Calculations on RhCu2 (P-62m) with MACE-MPA-0 (machine-learned potential) yield a lowest zone-center optical phonon frequency (negative if imaginary) of -33.13 cm⁻¹.
Calculations on orthorhombic CClF$_3$ (Cmc2$_1$) (at 8 GPa) with rVV10 yield a lowest zone-center optical phonon frequency (negative if imaginary) of 68.69 cm⁻¹.
Calculations on Cs2AuBr (P4/mmm) with SevenNet-l3i5 (machine-learned potential) yield a lowest zone-center optical phonon frequency (negative if imaginary) of 27.60 cm⁻¹.
Calculations on monoclinic ordered In$_{0.25}$Ga$_{0.75}$P (Pm) (at 6 GPa) with HSE06 yield a lowest zone-center optical phonon frequency (negative if imaginary) of 54.84 cm⁻¹.